Simulation summary

We ran DFT (r2SCAN) on Co3Ni2Te in No. 176 and found that its formation energy from the elements is 0.01 eV/atom. When Ca2DyO6Ta in No. 146 is calculated with DFT (r2SCAN), the formation energy from the elements is -3.47 eV/atom. When I5RbSr2 in No. 140 is calculated with DFT-PBEsol, the formation energy from the elements is -1.66 eV/atom. When AlCaCeO4 in No. 107 is calculated with r²SCAN+U, the formation energy from the elements is -3.56 eV/atom. We ran DFT (r2SCAN) on AuC4SbTa6 in No. 59 and found that its formation energy from the elements is -0.53 eV/atom. When Al2CeN3 in No. 36 is calculated with DFT (r2SCAN), the formation energy from the elements is -1.55 eV/atom. We ran DFT (r2SCAN) on Tb4Zn13 in No. 229 and found that its formation energy from the elements is -0.31 eV/atom. We ran DFT (r2SCAN) on Ca5Ge4Mg4 in No. 87 and found that its formation energy from the elements is -0.57 eV/atom. When Au6Ge6KSc4Sr in No. 143 is calculated with DFT (r2SCAN), the formation energy from the elements is -0.62 eV/atom. We ran r²SCAN+rVV10 on SeO2 in P212121 and found that its formation energy from the elements is -0.73 eV/atom. In the lab, SeO2 (P42/mbc) shows a formation enthalpy of -56.33 kcal/mol (298 K). When CrO48Ti23 in No. 47 is calculated with r²SCAN+U, the formation energy from the elements is -3.24 eV/atom. We ran hybrid DFT (HSE06) on AlO5SiV in No. 62 and found that its formation energy from the elements is -2.94 eV/atom. When Pb18PdZr5Ti12O54 in Pm is calculated with DFT (r2SCAN), the formation energy from the elements is -2.49 eV/atom. We ran DFT (r2SCAN) on IrSiTa in No. 216 and found that its formation energy from the elements is -0.83 eV/atom. When Rh2YZr in No. 225 is calculated with DFT (r2SCAN), the formation energy from the elements is -0.80 eV/atom. We ran DFT (r2SCAN) on Lu3Sc2Ga3O12 in Ia-3d and found that its formation energy from the elements is -3.22 eV/atom. When B3BeNaO6 in No. 20 is calculated with DFT (r2SCAN), the formation energy from the elements is -2.56 eV/atom. We ran DFT (r2SCAN) on Fe5Ni3 in No. 123 and found that its formation energy from the elements is -0.01 eV/atom. When Br40C8Ca3Pr22 in No. 2 is calculated with r²SCAN+rVV10, the formation energy from the elements is -1.79 eV/atom. We ran r²SCAN+D4 on S6Ta2Zn in No. 162 and found that its formation energy from the elements is -0.97 eV/atom. When BaIrF6 in R-3 is calculated with hybrid DFT (HSE06), the formation energy from the elements is -2.62 eV/atom. We ran r²SCAN+rVV10 on Ba2FInSb2 in No. 19 and found that its formation energy from the elements is -1.78 eV/atom. When Hf3Nb2Sb3 in P4/mmm is calculated with DFT (r2SCAN), the formation energy from the elements is -0.45 eV/atom. We ran r²SCAN+rVV10 on MoO6Te in No. 4 and found that its formation energy from the elements is -1.53 eV/atom.